Relaxed structures from a DFT study of the Zn vacancy at the threading screw (c-type) dislocation in ZnO (P63mc)

They can include metastable forms and reference structures, such as a clean host or a free molecule. Learned potentials proposed many of the starting structures, and made any amorphous part.

The defect in the dipole's cell (O336Zn335), relaxed in r2SCAN:
671
Lattice="17.7143 -19.567 2.6031 20.9673 19.567 -2.603 0 0 10.4225" pbc="T T T"
O 27.65 12.09 -1.481
O 18.003 12.181 -1.396
O 16.369 15.039 -1.398
O 21.222 12.138 -1.263
O 24.447 12.11 -1.291
O 19.597 14.984 -1.16
Zn 14.752 10.323 -1.065
O 22.836 14.945 -1.1
Zn 16.391 7.529 -0.851
Zn 27.705 10.206 -0.907
Zn 16.345 13.128 -0.882
Zn 26.104 7.402 -0.769
Zn 17.989 10.302 -0.796
O 21.198 17.769 -0.845
Zn 19.606 7.47 -0.665
Zn 24.476 10.225 -0.711
Zn 21.227 10.255 -0.675
Zn 26.093 13.022 -0.698
Zn 19.598 13.076 -0.65
Zn 17.987 4.68 -0.571
Zn 22.855 7.443 -0.637
Zn 22.848 13.037 -0.594
Zn 17.95 15.886 -0.556
Zn 24.485 4.639 -0.528
Zn 21.229 4.669 -0.47
Zn 21.216 15.842 -0.411
Zn 19.62 1.895 -0.221
Zn 22.863 1.881 -0.206
O 5.136 4.663 -0.104
Zn 1.881 0.895 0.093
Zn 5.121 0.889 0.098
Zn 37.31 0.883 0.126
O 32.331 1.774 0.11
O 8.31 4.797 0.094
Zn 14.588 -0.882 0.195
Zn 24.439 -0.876 0.156
Zn 8.318 0.851 0.196
Zn 34.024 0.857 0.216
O 9.768 2.142 0.182
O 34.029 4.604 0.229
O 29.427 -1.678 0.31
Zn 27.663 -0.814 0.278
O 9.999 7.5 0.43
Zn 16.331 -3.665 0.528
Zn 6.739 3.675 0.504
O 11.448 -4.665 0.627
Zn 26.039 -3.632 0.622
O 11.652 4.68 0.613
O 11.603 10.322 0.582
O 30.932 -4.53 0.699
O 30.819 4.53 0.704
Zn 11.541 1.552 0.764
O 13.219 7.511 0.797
Zn 13.12 -3.599 0.865
Zn 32.513 3.508 0.947
Zn 9.837 3.942 0.931
Zn 8.293 6.604 0.864
O 29.254 7.374 0.919
O 14.811 10.331 0.92
Zn 27.656 -6.425 0.966
Zn 29.263 -3.524 1.012
O 8.278 -4.637 1.1
O 13.445 2.018 1.095
O 14.837 4.727 1.149
O 16.429 7.507 1.131
O 27.644 10.198 1.073
O 16.405 13.16 1.1
Zn 11.556 -6.521 1.249
O 9.954 -1.724 1.213
O 32.361 -1.571 1.208
Zn 30.708 -0.336 1.178
O 27.739 4.468 1.211
Zn 11.546 6.561 1.227
O 26.081 7.362 1.214
O 18.023 10.314 1.185
Zn 30.855 -6.392 1.335
O 29.522 1.39 1.287
Zn 30.916 6.386 1.338
O 22.852 7.422 1.346
O 19.622 7.454 1.316
O 24.456 10.232 1.271
O 21.234 10.267 1.306
O 19.623 13.117 1.329
O 26.047 13.064 1.285
Zn 9.948 -9.36 1.388
O 5.098 -4.635 1.411
O 17.999 4.632 1.412
Zn 13.144 9.386 1.392
O 22.84 13.071 1.386
O 18.002 15.965 1.425
Zn 9.968 -3.703 1.518
O 21.232 4.618 1.513
O 24.484 4.572 1.458
Zn 29.306 9.242 1.54
Zn 14.736 12.199 1.539
Zn 8.348 -6.537 1.622
Zn 32.399 -3.542 1.59
O 6.708 -1.823 1.589
Zn 29.422 3.428 1.58
O 21.227 15.896 1.569
O 3.488 -1.817 1.742
O 35.641 -1.74 1.652
O 26.145 1.732 1.674
O 16.354 1.788 1.678
Zn 13.151 3.852 1.665
Zn 27.736 6.39 1.716
Zn 14.757 6.62 1.663
Zn 16.363 9.39 1.707
O 19.599 1.817 1.763
O 22.863 1.799 1.779
Zn 26.082 9.245 1.808
Zn 27.668 12.039 1.754
Zn 17.963 12.178 1.827
Zn 16.318 15.003 1.791
Zn 17.973 6.544 1.91
Zn 19.592 9.342 1.892
Zn 22.842 9.308 1.932
Zn 24.459 12.09 1.938
Zn 6.756 -3.756 2.012
Zn 16.337 3.744 2.006
Zn 21.221 6.529 2.016
Zn 24.477 6.484 1.961
Zn 21.208 12.128 1.965
O 17.912 -0.983 2.097
O 21.186 -0.973 2.094
O 24.451 -0.99 2.14
O 1.877 0.978 2.078
O 5.141 0.98 2.088
O 37.284 0.997 2.112
Zn 26.134 3.676 2.064
Zn 19.57 14.95 2.064
Zn 22.831 14.9 2.127
Zn 3.504 -3.744 2.174
O 14.551 -1.04 2.231
Zn 33.978 -0.878 2.246
O 8.363 1.011 2.199
O 33.971 1.096 2.243
Zn 19.59 3.747 2.189
Zn 22.854 3.728 2.205
O 27.701 -1.097 2.291
Zn 8.253 -0.927 2.287
Zn 11.049 -0.639 2.271
Zn 27.792 0.871 2.289
Zn 14.631 0.97 2.296
O 19.595 -14.919 2.441
O 19.558 -3.75 2.381
O 22.814 -3.75 2.413
Zn 5.115 -0.963 2.444
Zn 21.202 17.697 2.382
O 16.326 -14.932 2.534
O 16.306 -3.755 2.509
Zn 1.867 -0.955 2.483
Zn 37.275 -0.946 2.468
Zn 17.963 0.959 2.466
Zn 21.223 0.96 2.502
Zn 24.501 0.953 2.495
O 6.765 3.763 2.497
O 17.962 -12.142 2.637
O 21.214 -12.118 2.61
O 17.95 -6.537 2.62
O 21.194 -6.527 2.574
O 26.06 -3.747 2.6
O 24.435 -12.053 2.732
O 19.581 -9.33 2.65
O 22.819 -9.3 2.689
O 24.448 -6.523 2.685
O 11.545 1.122 2.704
O 14.705 -12.149 2.822
O 16.338 -9.359 2.763
O 14.71 -6.59 2.823
Zn 19.552 -1.824 2.812
Zn 22.804 -1.823 2.839
Zn 3.505 1.825 2.806
O 8.36 6.589 2.843
O 26.083 -9.284 2.88
O 27.7 -6.475 2.947
O 13.067 -3.807 2.855
Zn 16.28 -1.806 2.86
Zn 6.724 1.831 2.917
Zn 35.672 1.81 2.923
O 32.416 3.659 2.947
O 9.96 3.866 2.884
Zn 17.981 -15.893 3.012
Zn 21.219 -15.887 2.994
O 13.088 -9.356 3.025
O 29.33 -3.642 3.012
Zn 26.027 -1.811 2.993
O 11.461 -12.177 3.139
Zn 17.956 -4.628 3.13
Zn 21.179 -4.622 3.082
Zn 5.111 4.639 3.115
Zn 14.747 -15.929 3.177
Zn 19.601 -13.089 3.188
Zn 22.825 -13.071 3.236
Zn 19.584 -7.448 3.24
O 11.481 -6.535 3.231
Zn 24.405 -4.621 3.19
Zn 9.823 1.935 3.222
O 11.608 6.526 3.211
Zn 16.368 -13.104 3.289
Zn 17.987 -10.286 3.308
Zn 21.203 -10.261 3.276
Zn 22.801 -7.422 3.278
O 30.922 -6.402 3.328
Zn 14.762 -4.689 3.323
O 30.9 -0.673 3.252
O 30.848 6.411 3.327
Zn 24.417 -10.202 3.397
O 9.878 -9.356 3.368
Zn 16.379 -7.479 3.357
Zn 27.641 -4.576 3.447
Zn 13.183 -1.943 3.416
Zn 29.184 -1.751 3.426
Zn 32.469 1.756 3.359
Zn 34.105 4.584 3.395
Zn 8.263 4.701 3.397
O 13.208 9.336 3.374
Zn 13.144 -13.127 3.543
Zn 14.76 -10.293 3.492
Zn 26.038 -7.401 3.459
O 9.762 -3.852 3.488
O 29.249 9.241 3.524
O 14.815 12.158 3.52
O 8.25 -6.575 3.603
O 32.511 -3.536 3.585
O 29.248 3.516 3.572
O 13.145 3.607 3.636
O 14.79 6.489 3.639
Zn 9.933 7.483 3.647
Zn 27.654 -10.196 3.655
Zn 13.155 -7.485 3.65
O 27.659 6.394 3.701
O 16.406 9.323 3.686
O 27.633 12.063 3.735
Zn 11.544 -10.322 3.798
Zn 29.258 -7.368 3.775
Zn 11.537 -4.649 3.822
O 26.045 9.244 3.789
Zn 11.546 10.309 3.814
O 18.021 12.14 3.806
O 16.43 14.963 3.767
Zn 30.919 4.537 3.919
Zn 11.482 4.669 3.866
O 24.444 6.445 3.94
O 18.001 6.488 3.89
O 19.62 9.307 3.872
O 22.837 9.289 3.911
O 21.23 12.126 3.946
O 24.449 12.105 3.919
Zn 9.945 -7.499 4.017
Zn 30.84 -4.54 3.951
O 6.681 -3.663 4.003
O 11.339 -1.378 3.981
O 30.88 0.642 3.96
O 26.059 3.6 4.048
O 16.373 3.666 3.986
O 21.223 6.486 3.995
Zn 13.128 7.482 4.043
O 19.615 14.963 4.046
Zn 29.318 7.373 4.139
O 22.844 14.942 4.11
O 3.473 -3.686 4.155
O 19.597 3.69 4.168
O 22.828 3.673 4.184
Zn 14.752 10.294 4.154
Zn 32.461 -1.752 4.341
O 8.182 -0.796 4.269
O 34.115 -0.717 4.258
O 27.582 0.7 4.303
O 14.615 0.851 4.298
Zn 14.692 4.639 4.34
Zn 27.697 10.181 4.311
Zn 16.369 13.079 4.33
Zn 8.271 -4.788 4.378
Zn 9.554 -2.156 4.358
O 5.064 -0.882 4.425
O 37.313 -0.869 4.449
O 17.938 0.903 4.445
Zn 12.78 1.747 4.354
Zn 29.19 1.763 4.374
Zn 27.748 4.561 4.41
Zn 26.107 7.382 4.435
Zn 16.353 7.467 4.358
Zn 17.984 10.266 4.413
O 21.215 17.762 4.367
O 1.86 -0.891 4.464
O 21.196 0.904 4.483
O 24.432 0.873 4.476
Zn 19.595 7.452 4.543
Zn 21.226 10.243 4.534
Zn 24.477 10.218 4.496
Zn 26.09 13.027 4.513
Zn 5.104 -4.677 4.634
Zn 17.944 4.66 4.642
Zn 22.855 7.43 4.573
Zn 22.85 13.033 4.616
Zn 19.601 13.058 4.558
Zn 24.487 4.616 4.679
Zn 21.215 4.659 4.739
Zn 17.965 15.859 4.651
O 19.578 -1.869 4.794
O 22.83 -1.876 4.822
O 3.532 1.876 4.789
Zn 16.243 1.873 4.805
Zn 21.222 15.835 4.799
Zn 6.677 -1.882 4.909
O 16.338 -1.874 4.851
Zn 35.634 -1.812 4.877
Zn 26.096 1.827 4.927
O 6.826 1.87 4.903
O 35.675 1.901 4.911
O 17.972 -15.814 4.993
O 21.228 -15.816 4.977
Zn 3.472 -1.888 4.979
O 26.102 -1.889 4.979
Zn 19.559 1.889 4.979
Zn 22.827 1.876 5.004
O 17.948 -4.654 5.111
O 21.197 -4.648 5.063
O 5.165 4.654 5.1
O 14.72 -15.815 5.157
O 19.603 -13.038 5.167
O 22.848 -13.019 5.219
O 19.584 -7.446 5.22
O 24.453 -4.65 5.171
O 10.146 1.903 5.154
O 16.349 -13.042 5.268
O 17.981 -10.263 5.287
O 21.217 -10.234 5.256
O 16.367 -7.503 5.336
O 22.831 -7.429 5.258
O 14.777 -4.785 5.305
Zn 17.963 -0.878 5.318
Zn 21.199 -0.888 5.321
Zn 1.897 0.901 5.305
Zn 5.16 0.891 5.315
Zn 37.324 0.904 5.336
Zn 17.965 -17.741 5.419
O 24.461 -10.203 5.377
O 26.09 -7.42 5.442
O 27.721 -4.629 5.436
O 13.319 -2.131 5.394
O 29.436 -1.839 5.425
Zn 24.439 -0.891 5.374
Zn 14.767 -0.839 5.409
Zn 8.501 0.892 5.403
O 32.441 2.044 5.379
O 8.418 4.675 5.369
O 34.092 4.705 5.381
O 13.099 -13.071 5.522
O 14.72 -10.269 5.472
Zn 34.077 0.916 5.468
O 27.713 -10.211 5.636
O 13.09 -7.488 5.635
Zn 19.576 -3.673 5.613
Zn 22.806 -3.677 5.644
Zn 27.679 -0.883 5.559
O 10.013 7.485 5.629
Zn 19.603 -14.944 5.671
Zn 16.346 -3.664 5.719
Zn 6.758 3.672 5.736
Zn 16.372 -14.951 5.764
Zn 21.209 -12.118 5.841
O 11.487 -10.309 5.782
O 29.336 -7.397 5.76
Zn 17.976 -6.488 5.845
Zn 21.194 -6.478 5.807
O 11.438 -4.669 5.821
Zn 26.031 -3.683 5.824
O 11.64 4.674 5.84
O 11.602 10.306 5.794
Zn 17.993 -12.145 5.868
Zn 19.594 -9.305 5.881
Zn 22.807 -9.284 5.926
Zn 24.423 -6.479 5.92
O 30.97 -4.564 5.937
O 30.782 4.612 5.908
Zn 14.762 -12.157 6.041
Zn 24.407 -12.078 5.978
Zn 16.385 -9.356 5.995
O 9.872 -7.502 6.002
Zn 11.546 -1.541 5.975
O 13.206 7.489 6.021
Zn 26.041 -9.278 6.111
Zn 14.795 -6.594 6.071
Zn 13.251 -3.931 6.141
Zn 9.968 3.607 6.077
Zn 8.346 6.519 6.061
O 29.235 7.43 6.121
O 14.808 10.315 6.134
Zn 27.647 -6.464 6.18
Zn 32.584 3.831 6.223
Zn 13.15 -9.362 6.251
Zn 29.221 -3.684 6.259
O 9.644 -2.008 6.303
O 32.633 -1.777 6.289
O 29.076 1.879 6.315
O 14.811 4.644 6.315
O 16.41 7.478 6.337
O 27.652 10.254 6.291
O 16.438 13.09 6.31
Zn 11.546 -12.189 6.366
Zn 11.543 -6.551 6.432
O 8.255 -4.719 6.356
Zn 30.975 1.463 6.429
O 13.132 1.734 6.427
O 27.627 4.625 6.391
O 26.043 7.429 6.416
O 18.026 10.279 6.393
Zn 11.533 6.53 6.464
O 19.619 7.448 6.525
O 21.236 10.264 6.516
O 24.449 10.258 6.478
O 19.638 13.094 6.539
O 26.062 13.086 6.494
Zn 9.947 -9.377 6.594
Zn 30.868 -6.437 6.567
O 5.099 -4.629 6.617
O 17.993 4.638 6.628
Zn 30.904 6.475 6.554
O 22.841 7.433 6.554
Zn 13.143 9.368 6.605
O 22.85 13.078 6.597
O 18.047 15.914 6.634
Zn 30.797 -1.276 6.658
Zn 13.12 3.713 6.732
O 21.225 4.623 6.722
O 24.454 4.597 6.661
Zn 14.739 12.19 6.75
O 16.378 1.832 6.805
Zn 14.742 6.544 6.837
Zn 29.309 9.291 6.758
O 21.252 15.89 6.779
Zn 8.335 -6.612 6.869
Zn 9.939 -3.842 6.873
Zn 32.493 -3.671 6.893
O 6.737 -1.779 6.883
O 35.676 -1.769 6.865
O 26.106 1.76 6.911
Zn 29.29 3.741 6.923
Zn 27.697 6.506 6.949
Zn 16.357 9.363 6.908
O 3.499 -1.812 6.963
O 19.597 1.824 6.964
O 22.848 1.807 6.989
Zn 26.083 9.302 7.022
Zn 17.991 12.134 7.045
Zn 27.709 12.108 6.963
Zn 16.395 14.914 7.044
Zn 17.968 6.549 7.119
Zn 19.602 9.332 7.105
Zn 22.848 9.316 7.141
Zn 24.477 12.112 7.148
Zn 6.756 -3.734 7.212
Zn 16.333 3.764 7.227
Zn 21.22 6.53 7.225
Zn 24.469 6.505 7.169
Zn 21.229 12.121 7.176
O 17.942 -0.97 7.308
O 21.199 -0.968 7.305
O 1.898 0.98 7.289
O 5.175 0.993 7.301
O 37.312 0.991 7.32
Zn 26.104 3.709 7.271
Zn 19.614 14.922 7.278
Zn 22.861 14.906 7.338
O 17.977 -17.686 7.402
Zn 3.508 -3.742 7.391
O 14.722 -1 7.412
O 24.456 -0.983 7.355
O 34.042 1.028 7.448
O 8.537 1.051 7.439
Zn 22.845 3.735 7.417
Zn 19.587 3.752 7.393
Zn 8.457 -0.958 7.504
O 27.751 -1.018 7.54
Zn 34.011 -0.942 7.54
Zn 12.037 0.649 7.484
Zn 14.832 0.937 7.502
O 19.57 -3.744 7.595
O 22.816 -3.747 7.625
Zn 27.807 0.982 7.604
Zn 21.229 17.691 7.592
O 16.354 -14.911 7.746
O 19.614 -14.917 7.653
O 16.323 -3.753 7.711
Zn 1.875 -0.952 7.699
Zn 37.292 -0.952 7.676
Zn 5.128 -0.948 7.67
Zn 17.969 0.972 7.664
Zn 21.214 0.964 7.712
Zn 24.482 0.961 7.71
O 6.781 3.765 7.717
O 17.981 -12.134 7.848
O 21.232 -12.125 7.822
O 17.96 -6.539 7.828
O 21.201 -6.531 7.787
O 26.056 -3.748 7.802
O 19.593 -9.332 7.862
O 22.835 -9.317 7.904
O 24.447 -6.526 7.9
O 11.541 -1.112 7.916
O 14.735 -12.113 8.022
O 24.474 -12.103 7.955
O 16.354 -9.348 7.974
Zn 19.572 -1.819 8.029
Zn 3.53 1.834 8.011
O 8.377 6.6 8.038
O 26.082 -9.308 8.091
O 14.732 -6.577 8.05
O 13.128 -3.855 8.095
Zn 16.358 -1.821 8.133
Zn 22.813 -1.822 8.054
Zn 6.805 1.816 8.067
Zn 35.709 1.812 8.135
O 10.02 3.817 8.067
Zn 17.997 -15.886 8.225
Zn 21.238 -15.885 8.205
O 13.096 -9.339 8.233
O 27.678 -6.516 8.159
O 29.234 -3.754 8.227
Zn 26.054 -1.807 8.164
O 32.495 3.759 8.176
Zn 17.972 -4.633 8.332
Zn 21.186 -4.626 8.295
O 30.818 1.134 8.25
Zn 5.129 4.636 8.337
Zn 14.767 -15.883 8.382
Zn 19.613 -13.088 8.401
O 11.472 -12.142 8.351
O 11.483 -6.513 8.417
Zn 24.402 -4.62 8.404
Zn 13.262 -1.924 8.436
O 11.606 6.544 8.447
Zn 16.383 -13.085 8.5
Zn 22.838 -13.083 8.454
Zn 17.998 -10.282 8.524
Zn 21.211 -10.267 8.489
Zn 19.591 -7.45 8.452
Zn 22.805 -7.436 8.49
O 30.92 -6.425 8.545
O 30.984 -1.507 8.471
Zn 8.324 4.698 8.535
O 30.851 6.434 8.534
Zn 24.429 -10.244 8.609
O 9.882 -9.32 8.577
Zn 16.398 -7.478 8.583
Zn 14.823 -4.691 8.608
Zn 32.582 1.803 8.602
Zn 9.903 1.953 8.628
O 13.207 9.363 8.587
Zn 14.771 -10.266 8.706
Zn 26.02 -7.432 8.679
Zn 27.575 -4.635 8.711
O 13.326 3.86 8.703
Zn 34.173 4.627 8.676
O 29.252 9.252 8.738
O 14.803 12.192 8.734
Zn 13.178 -13.05 8.763
O 8.301 -6.478 8.846
O 9.944 -3.595 8.844
Zn 29.153 -1.829 8.751
O 14.839 6.582 8.819
Zn 27.656 -10.218 8.867
Zn 13.157 -7.468 8.852
O 32.616 -3.705 8.857
O 29.256 3.575 8.889
O 27.656 6.42 8.931
Zn 9.932 7.493 8.867
O 16.416 9.37 8.89
Zn 11.548 -10.286 9.014
Zn 29.255 -7.38 8.988
Zn 11.551 4.657 9.036
O 26.048 9.263 9.003
Zn 11.542 10.327 9.021
Zn 11.607 -4.658 9.075
Zn 30.839 -4.523 9.122
Zn 30.958 4.554 9.143
O 18.013 6.505 9.103
O 19.616 9.325 9.087
O 22.835 9.3 9.123
Zn 9.964 -7.468 9.249
O 6.719 -3.655 9.192
O 11.749 1.389 9.194
O 16.409 3.67 9.219
O 21.226 6.494 9.206
O 24.442 6.465 9.15
Zn 13.144 7.504 9.234
O 26.055 3.649 9.252
O 3.503 -3.683 9.37
O 19.621 3.691 9.375
O 22.838 3.68 9.398
Zn 29.326 7.383 9.362
Zn 8.399 -4.629 9.548
O 34.105 -0.852 9.527
O 8.472 -0.839 9.506
O 14.909 0.805 9.484
Zn 10.304 -1.735 9.564
O 5.151 -0.892 9.649
O 18.028 0.891 9.645
O 27.759 0.877 9.587
Zn 13.535 2.164 9.572
Zn 14.818 4.795 9.594
Zn 32.402 -1.853 9.657
O 1.893 -0.899 9.68
O 37.333 -0.887 9.659
O 21.238 0.9 9.694
O 24.481 0.894 9.691
Zn 29.616 1.698 9.662
Zn 27.755 4.577 9.652
Zn 5.152 -4.653 9.848
Zn 6.845 -1.862 10.011
O 19.558 -1.868 10.012
O 22.829 -1.868 10.036
O 3.505 1.877 9.994
O 16.263 -1.861 10.119
Zn 35.675 -1.868 10.08
O 6.747 1.885 10.057
Zn 16.412 1.89 10.126
Zn 26.151 1.87 10.097
O 35.651 1.853 10.123
O 17.985 -15.812 10.206
O 21.241 -15.806 10.186
Zn 3.53 -1.88 10.18
O 26.104 -1.853 10.153
O 17.925 -4.646 10.316
O 21.194 -4.642 10.276
O 14.732 -15.813 10.364
O 19.604 -13.029 10.38
O 22.852 -13.02 10.434
O 19.575 -7.437 10.433
O 24.468 -4.628 10.386
O 12.945 -1.894 10.368
O 16.353 -13.035 10.481
O 17.969 -10.244 10.502
O 21.216 -10.228 10.468
O 22.833 -7.418 10.469
Zn 17.927 -0.883 10.535
Zn 21.188 -0.891 10.533
Zn 17.986 -17.74 10.631
O 24.464 -10.196 10.587
O 16.331 -7.456 10.56
O 14.672 -4.666 10.58
O 13.121 -13.046 10.741
O 14.721 -10.251 10.686
O 26.097 -7.401 10.661
O 27.738 -4.573 10.695
O 27.711 -10.202 10.85
O 13.077 -7.474 10.834
Zn 19.565 -3.675 10.823
Zn 19.615 -14.938 10.883
Zn 22.807 -3.671 10.855
Zn 16.387 -14.945 10.975
O 11.488 -10.295 10.994
O 29.33 -7.381 10.972
Zn 21.192 -6.475 11.018
Zn 17.996 -12.13 11.08
Zn 21.215 -12.115 11.053
Zn 19.593 -9.298 11.093
Zn 22.81 -9.278 11.133
Zn 17.968 -6.479 11.063
Zn 24.427 -6.462 11.129
Zn 24.422 -12.079 11.176
Zn 16.376 -9.318 11.208
O 9.883 -7.482 11.227
Zn 14.782 -12.132 11.265
Zn 26.042 -9.264 11.321
Zn 14.744 -6.511 11.269
Zn 13.15 -9.34 11.465
Zn 11.553 -12.176 11.58
O 17.96 -17.696 12.614
